{"formula": "ordered In0.5Ga0.5Bi", "sg": "P4_2/nmc, No. 137", "xc": "PW91", "remark": "doubtful: it includes the strain energy of another functional's geometry", "formation energy [eV per atom]": 0.04}
{"formula": "theta-aluminum oxide(001)", "case": "21.9 Å film", "measured": "Al2O3 (phase not stated): mean surface energy = 0.905 J/m² (face)", "xc": "rigid-ion Morse (force field)", "E_surf [J/m2]": 2.47}
{"formula": "In2AuSb3", "sg": "Cm", "case": "Si substituting for In, 1 in 10", "xc": "DFT-r2SCAN", "electronic density of states near the Fermi level (within about 0.4 eV) [states/eV per atom]": 0.439}
{"formula": "sudovikovite (platinum diselenide)", "case": "Nb incorporated on the Pt sublattice (Nb(Pt)), under +2.4% of biaxial strain in the (0001) plane, 1 in 9", "xc": "PBE+D3(BJ)", "a [Å]": 3.862, "cell length c [Å]": 4.781, "average distance from the impurity site to the 6 nearest atoms [Å]": 2.635, "ΔV_atom/V_atom [%]": 2.262}